Calculated properties

Calculations on TlCuPdF5 (Imma) with r²SCAN yield a minimum Cu–F interatomic distance of 1.90 angstrom, a minimum Pd–F interatomic distance of 1.98 angstrom and a minimum Tl–F interatomic distance of 2.77 angstrom. Calculations on SrThP2 (R-3m) with r²SCAN+rVV10 yield a minimum Th–P interatomic distance of 2.92 angstrom and a minimum Sr–P interatomic distance of 3.12 angstrom. With r²SCAN, we obtain for Ce2NBr (P63/mmc) a minimum Ce–N interatomic distance of 2.52 angstrom and a minimum Ce–Br interatomic distance of 3.20 angstrom. With r²SCAN, we obtain for Sc3Pd2Pt (P4/mmm) a minimum Sc–Pt interatomic distance of 2.84 angstrom and a minimum Sc–Pd interatomic distance of 2.85 angstrom. With r²SCAN, we obtain for InPuO4(OH)2 (P-1) a minimum O–H interatomic distance of 0.97 angstrom, a minimum Pu–O interatomic distance of 1.88 angstrom and a minimum In–O interatomic distance of 2.08 angstrom. Calculations on La2Cu2O5 (C2/m) with r²SCAN+U yield a minimum Cu–O interatomic distance of 1.88 angstrom and a minimum La–O interatomic distance of 2.39 angstrom. Calculations on TlSc(BO3)2 (R-3) with r²SCAN yield a minimum B–O interatomic distance of 1.38 angstrom, a minimum Sc–O interatomic distance of 2.11 angstrom and a minimum Tl–O interatomic distance of 2.28 angstrom. Calculations on Cu4Te2SeS (I-42m) with r²SCAN yield a minimum Cu–S interatomic distance of 2.23 angstrom, a minimum Cu–Se interatomic distance of 2.36 angstrom and a minimum Cu–Te interatomic distance of 2.54 angstrom. With r²SCAN, we obtain for Sc2Rh2In (Immm) a nearest-neighbour spacing d(Rh–Rh) of 2.60 angstrom, a minimum Rh–In interatomic distance of 2.69 angstrom and a minimum Sc–Rh interatomic distance of 2.69 angstrom. Calculations on CaAu2In5 (Immm) with r²SCAN yield a minimum Au–In interatomic distance of 2.73 angstrom and a minimum Ca–Au interatomic distance of 3.24 angstrom. With r²SCAN, we obtain for InNb6S8 (P-3) a minimum Nb–S interatomic distance of 2.46 angstrom and a minimum In–S interatomic distance of 3.23 angstrom. Calculations on ferroferric oxide (Cmcm) with r²SCAN+U yield a minimum Fe–O interatomic distance of 1.95 angstrom. With r²SCAN+U, we obtain for Tl3Cd2NiF9 (P-3m1) a minimum Ni–F interatomic distance of 2.01 angstrom, a minimum Cd–F interatomic distance of 2.21 angstrom and a minimum Tl–F interatomic distance of 3.03 angstrom. With r²SCAN, we obtain for BaMg6Si2 (P4/mmm) a nearest-neighbour spacing d(Si–Si) of 2.53 angstrom, a minimum Mg–Si interatomic distance of 2.77 angstrom, a nearest-neighbour spacing d(Mg–Mg) of 3.19 angstrom and a minimum Ba–Si interatomic distance of 3.47 angstrom. With r²SCAN, we obtain for Y2ScAs3 (P-3m1) a minimum Sc–As interatomic distance of 2.78 angstrom and a minimum Y–As interatomic distance of 2.89 angstrom. With r²SCAN+rVV10, we obtain for C18H4N2O4 (P21/c) a minimum C–H interatomic distance of 1.08 angstrom, a minimum C–N interatomic distance of 1.16 angstrom, a minimum C–O interatomic distance of 1.21 angstrom and a nearest-neighbour spacing d(C–C) of 1.39 angstrom.